Simulation summary

OH-covered a-InGaZnO4 with 6.9 OH nm⁻², reaction O-H* + O-AlMeCl* → (O)2AlCl* + CH4 (later ligand exchange; following O-H* + AlMe2Cl → O-AlMeCl* + CH4; the grafted Al is bonded to one O and one OH of the surface), surface cell area 1.16 nm²; r²SCAN+rVV10 (remark: one patch of a glass that a learned potential made); zero-point correction to the activation barrier: -0.12 eV; zero-point correction to the reaction energy (to the separated products): -0.05 eV
Sc2Os5B4 (Pbam), r2SCAN structure, axes c < a < b; HSE06 + Boltzmann transport with a constant mean free path (remark: the same calculation in r2SCAN missed its lab check; its Fermi surface is small, so slight doping could change this greatly; so anisotropic that a polycrystal's value can lie far from the mean); ordinary weak-field Hall coefficient at 295 K (negative if electron-like) (field along a): 97.5 ×10⁻¹⁰ m³/C; ordinary weak-field Hall coefficient at 295 K (negative if electron-like) (field along b): -91.1 ×10⁻¹⁰ m³/C; ordinary weak-field Hall coefficient at 295 K (negative if electron-like) (field along c): -2.94 ×10⁻¹⁰ m³/C; ordinary weak-field Hall coefficient at 295 K (negative if electron-like) (averaged over directions): 1.15 ×10⁻¹⁰ m³/C
CoCp(CO)2 adsorbed on Mo(110), with half a layer of O in threefold hollows (2×1), adsorbed without dissociation, 0.89/nm²; vdW-DF2 (remark: not checked against measurements); adsorption energy (negative if bound): -0.25 eV
Cl-decorated O vacancy near the interface of amorphous HfO2 on amorphous InGa3Zn2O8, 0.2 Å into the a-HfO2 from interface 1; r2SCAN meta-GGA (remark: one site in one model; includes a wider rearrangement of the stack; a lower structure may be missing; not checked against measurements); binding energy (positive if bound) relative to a free Cl atom (Fermi level at the VBM of amorphous InGa3Zn2O8): 0.53 eV; binding energy (positive if bound) relative to a free Cl atom (Fermi level at mid-gap of amorphous InGa3Zn2O8): 1.38 eV; binding energy (positive if bound) relative to a free Cl atom (Fermi level at the CBM of amorphous InGa3Zn2O8): 2.24 eV
Ru/a-TiO/Ru junction with an approximately 4 Å film of melt-quenched TiO between hcp Ru(0001) slabs, lowest-E of 3 small models, layers in order from the bottom up, parallel close-packed rows; DFT (PBEsol) (remark: the same calculation in r2SCAN missed its lab check; a learned potential made the glass); rigid work of separation (at the weakest rigid cut): 3.29 J/m²; relaxed work of separation (at the weakest rigid cut): 1.50 J/m²; rigid work of separation (between the lower Ru and the TiO): 4.51 J/m²; rigid work of separation (between the TiO and the upper Ru): 4.69 J/m²
gas-phase reaction CoCp(CO)(thf) → CoCp(thf) + CO, thf: tetrahydrofuran; ωB97M(2)//PBE0-D3(BJ) (remark: this method missed its lab check; the functionals disagree widely; a ground state's spin is unsure); bond dissociation enthalpy at 298 K: 144.7 kJ/mol
isolated system of one neutral niobium atom and one neutral iodine atom, b = 0 trajectory on the lowest electronic state found, as a function of relative translational energy; scalar-relativistic LDA (remark: not checked against measurements); distance of closest approach (at 1 eV): 1.979 Å; distance of closest approach (at 3 eV): 1.907 Å; distance of closest approach (at 10 eV): 1.748 Å; distance of closest approach (at 30 eV): 1.533 Å; distance of closest approach (at 100 eV): 1.240 Å; distance of closest approach (at 300 eV): 0.964 Å
bare wurtzite ZnO(10-10), ordered monolayer of the phosphonic acid C8H19O3P (R-PO(OH)2 → RPO3H* + H*, R = octyl, H* on a surface anion); optB88-vdW on rev-vdW-DF2 geometries (remark: not checked against measurements; a small difference, which magnifies errors; at one density or more, protons moved, so the layer isn't quite the equation's product); reaction energy per added molecule (on going from 2.39 to 2.98 per nm², negative if favourable): -4.4 eV
Au (#225), exchange of a solute Ga atom with a neighboring Au vacancy, jump vector (0, 0.5, 0.5) in fractional coordinates, jump length 2.92 Å; PBEsol + a wind-force scattering model (remark: the same calculation in r2SCAN missed its lab check); electron-wind coefficient K, the wind's effective charge times the resistivity (negative if pushed along the electron flow) (current along the jump): -182 μΩ cm
amorphous SiBCN with 8 at.% H (Si28B24N54C8H10 model), one Ne atom, site: bottleneck of one cell, ring atoms: 8 Si, 3 B, 11 N, center to nearest atom of undisturbed glass: 1.97 Å, closest contact: Ne–H 2.06 Å; r²SCAN on r²SCAN+rVV10 geometries (remark: not checked against measurements; the glass is a bond-switching model); barrier to permeation (highest point of the easiest path through the glass, relative to the free gas): 0.48 eV; barrier to diffusion (highest point of the easiest path through the glass, relative to the lowest site): 0.55 eV
hydroxylated α-Al2O3(0001), with 15.3 bridging OH per nm², band of the C-C stretch of CH bonded to two C (the higher in wavenumber of 2 such; one mode per cell) at the reacting site after the step O-H* + Hf(MeCp)2Me(OMe) → O-Hf(MeCp)2(OMe)* + CH4, 1.4 nm² cell; r²SCAN+rVV10 (remark: the product may have lower forms); mean length of the stretching bonds: 1.383 Å; Cartesian force constant between the bond's two atoms (along the bond): 34.1 eV/Å²; share of the named motion in the band: 49 %
TiI4 + SiH(CH3)3 → TiHI3 + SiI(CH3)3 (gas-phase ligand exchange); ωB97M-V//ωB97X-D3(BJ) (remark: not checked against measurements); reaction enthalpy at 298 K: 55.2 kJ/mol; Gibbs energy of reaction at 100 °C and 1 bar: 45.5 kJ/mol; Gibbs energy of reaction at 200 °C and 1 bar: 42.1 kJ/mol; Gibbs energy of reaction at 300 °C and 1 bar: 38.5 kJ/mol; Gibbs energy of reaction at 400 °C and 1 bar: 34.7 kJ/mol
beta-Ga2O3, V_O-C_O, q = +2, at one 3-coordinate O site and one 4-coordinate O site, point group C1; r2SCAN meta-GGA (remark: the structure may be metastable in r2SCAN); bond length C-O (at the defect): 1.575 Å; net spin moment: 0 μB
wurtzite GaN doped with 12.5% B on the cation sites, zero stress, single Ga42B6N48 SQS, monodomain state; HSE06 hybrid DFT (remark: not checked against measurements); elastic constant C11: 394 GPa; elastic constant C12: 139 GPa; elastic constant C13: 107 GPa; elastic constant C33: 417 GPa; elastic constant C44: 110 GPa
amorphous In-Ga-Zn oxide (In:Ga:Zn = 1:2:1), Ga atom (bonded to 4 O; 2.55 Å from the defect) (the lower in shift of 2 such) at interstitial H (charge +1; as a hydroxyl; nearest metals Ga at 2.5 Å, Ga at 2.5 Å, In at 2.6 Å, Ga at 2.9 Å and Ga at 3.3 Å); r2SCAN meta-GGA (remark: not checked against measurements; a learned potential made the glass; without the cell's charged background, about 0.2 eV higher per unit of positive charge; with the core hole its sign may differ); initial-state Ga 1s binding-energy shift (relative to its element's mean in the defect-free film): -0.05 eV; initial-state Ga 1s binding-energy shift (relative to the same atom without the defect): 0.28 eV
gaseous [(CuF)2]⁺, doublet, cation of: copper monofluoride dimer; ωB97X-D3(BJ); zero-point energy: 0.123 eV; lowest harmonic wavenumber: 54 cm-1; highest harmonic wavenumber: 750 cm-1
atomic C adlayer on Ni/Si-terminated NiSi(111), 1.16 nm² surface supercell; rev-vdW-DF2; work function (0.9 per nm²): 4.84 eV; mean Bader charge per adsorbate (0.9 per nm²): -2.21 e; work function (5.2 per nm²): 4.81 eV; mean Bader charge per adsorbate (5.2 per nm²): -2.20 e
gaseous benzotriazole, C atom (bonded to H and 2 C; C-C 1.38 to 1.39 Å), free molecule; r²SCAN+rVV10; bond length C-H: 1.08 Å
(In, F) co-substituted perovskite SrTiO3 (1 In on Ti sites and 1 F on O sites per 4 formula units), most favorable arrangement found, cell and ions relaxed, space group P1, pseudo-cubic axes with a ≤ b ≤ c, monodomain fixed-strain response at 0 K; r²SCAN+rVV10 with PBEsol's Born charges and ε∞ (remark: this method missed its lab check; the cell is polar, so this may be a frozen ferroelectric's response; omits the quantum motion that keeps real SrTiO3 non-polar); permittivity between fields of ±1 MV/cm (along a): 86.8; polarization induced by 1 MV/cm (along a, in the stiffer sense): 7.52 μC/cm²; energy density stored at 1 MV/cm (along a, in the stiffer sense): 3.41 J/cm³; polarization induced by 1 MV/cm (along a, in the softer sense): 7.68 μC/cm²; energy density stored at 1 MV/cm (along a, in the softer sense): 3.45 J/cm³
monoclinic (P21/c) Hf0.5Zr0.5O2 with Nd on 18.8% of the cation sites and compensating vacancies on 4.69% of the O sites, stress-free, one quasi-random Hf13Zr13Nd6O61 cell; DFT-LDA (remark: a more distorted form of the stress-free monoclinic phase is lower); mean static permittivity (at fixed strain): 18.5; lowest principal static permittivity (at fixed strain): 16.4; middle principal static permittivity (at fixed strain): 19.0; highest principal static permittivity (at fixed strain): 20.1
reaction of the adsorbed tetramethylethylenediamine complex Ni(tmeda)Cl2 with adsorbed AlH3 to yield the adsorbates Ni(tmeda)Cl and AlH3Cl on NiAl(110) terminated by aluminum and nickel, tmeda: tetramethylethylenediamine; optB88-vdW//rev-vdW-DF2 (remark: the same calculation in rev-vdW-DF2 missed its lab check; the saddle has no imaginary mode on a rigid slab; further bonds break past the saddle); activation barrier from the separately adsorbed reactants: 0.10 eV
gaseous BH2Ph, name: phenylborane; PBE0-D3(BJ)//ωB97X-D3(BJ) (remark: not checked against measurements); vertical ionization energy: 9.39 eV; adiabatic ionization energy: 9.06 eV; vertical electron affinity: 0.46 eV; adiabatic electron affinity: 0.60 eV; anion vertical detachment energy: 0.62 eV
bare C54-TiSi2(001), Mo atom (bonded to 2 O and 2 Cl, and to 2 Si and Ti of the surface) of intact adsorbed MoO2Cl2, coverage 0.64 per nm²; r²SCAN+rVV10 (remark: the thin slab distorts; the surface is metastable, as it has a lower form; partly dissociated, with a bond stretched by over 18%; at best metastable, as a reacted form is lower); bond length Mo-Ti (to the surface): 3.05 Å; height above the adsorbate-free surface's top heavy atom: 1.8 Å
bare Ru(0001), reaction [CH3O3S]* + Ru(tmm)(CO)3 → [CH3O3S]Ru(tmm)(CO)2* + CO (Ru(tmm)(CO)3 = tricarbonyl(trimethylenemethane)ruthenium) at a full inhibitor layer of methanesulfonic acid (bound by MeSO3H → CH3SO3* + ½ H2; 5.7 per nm²), 1.57 nm² cell, gas at 10 Pa; transition-state theory on optB88-vdW//r²SCAN+rVV10 (remark: not checked against measurements; a product has no bond to the surface, and might desorb; with estimated vibrations); log10 of the rate constant of desorption of the gaseous product in s⁻¹ (250 °C): 12.9
tetragonal BaTiO3(001) thin film (space group P4mm) with aluminum (001) top and bottom electrodes shorted together, 16 cation planes thick, ending in TiO2 below and BaO above, fcc Al strained to fit the film, abrupt single-domain model, polarized away from the top interface; r²SCAN+rVV10 (remark: not checked against measurements; an electrode reconstructed; carriers spilled into the film in r2SCAN+rVV10, so barriers and fields reflect a pinned band edge, not the interface); out-of-plane polarization in the film's middle as a share of the bulk's: 83 %
otherwise pristine 2×1-reconstructed germanium (001) surface, band of the Ge-H stretch of GeH bonded to three Ge (one mode per cell) at the reacting site before the step I* + H* → HI(g) (at facing atoms of two dimer rows (Ge-I and Ge-H)), 2.6 nm² supercell; r²SCAN+rVV10; mean length of the stretching bonds: 1.536 Å; Cartesian force constant between the bond's two atoms (along the bond): 15.5 eV/Å²
amorphous indium gallium oxide with an atomic In:Ga ratio of 1:1, O atom (bonded to 2 In at 2.00 to 2.04 Å), defect-free, melt-quenched sample 4; HSE06 on r²SCAN geometries (remark: such values missed their lab check; a learned potential made the glass); quadrupole coupling C_Q of ¹⁷O: 6.13 MHz
electron-impact fragmentation of AlCl(OH)2 gas into the cation Al(OH)2⁺ and the atomic anion Cl⁻; PBE0-D3(BJ)//ωB97X-D3(BJ) (remark: not checked against measurements; a structure keeps a stray imaginary mode); thermochemical threshold energy at 0 K: 8.83 eV
free-standing (001) slab of polar orthorhombic (Pca21) Hf0.5Zr0.5O2 with 6 cation layers, polar axis c, Hf and Zr in alternate planes, at +3% biaxial strain, bare, faces named by its polarization as cut; one-shot HSE06 on r²SCAN+rVV10 orbitals and geometries (remark: not checked against measurements; the film left that phase as it relaxed, and what it became depends on the search; the k-mesh can miss a band edge); ionisation energy (polarization's positive face): 8.33 eV; ionisation energy (polarization's negative face): 8.33 eV; electron affinity (polarization's positive face): 3.20 eV; electron affinity (polarization's negative face): 3.20 eV; computed band gap (counting any surface states): 5.13 eV
Cu(NH3)4⁺ (aq), tetrahedral, spin multiplicity 1; B3LYP-D4/C-PCM with no outer waters; N-H bond length of the most positive H: 1.023 Å; zero-point energy: 387.8 kJ/mol; harmonic wavenumber of the symmetric stretch of the bonds to Cu: 300 cm-1; coordination number of Cu: 4
amorphous HfO2 with 6.7 OH per nm², reaction HfCl4 → HfCl3* + Cl* at a full inhibitor layer of bis(dimethylamino)dimethylsilane (bound by SiMe2(NMe2)2 + H* → SiC4H12N* + C2H7N; 1.7 per nm²), less one molecule per cell,, 1.19 nm² cell, gas at 10 Pa; transition-state theory on HSE06-D3(BJ)//r²SCAN+rVV10 (remark: not checked against measurements; one patch of a glass that a learned potential made; with estimated vibrations); log10 of the rate constant of the reaction from the adsorbed state in s⁻¹ (250 °C): 7.9
elementary step CHOH* + * → CH* + OH* on Cu(111); RPBE//rev-vdW-DF2 (remark: not checked against measurements); reaction energy (each species adsorbed separately): 0.12 eV